Calculated properties

- orthorhombic Dy2TiO5 (Pnma), at 600 K: r²SCAN median free path ℓ of the phonons that carry heat 32 nm, v_median of heat-carrying phonons 2.9 km s⁻¹, median lifetime of heat-carrying phonons 9.7 ps
- hexagonal RbGd3F10 (P6_3mc): r²SCAN Rb root mean square displacement (1D RMSD) at 0 K 0.054 angstrom, Gd root mean square displacement (1D RMSD) at 0 K 0.031 angstrom, F root mean square displacement (1D RMSD) at 0 K 0.065 angstrom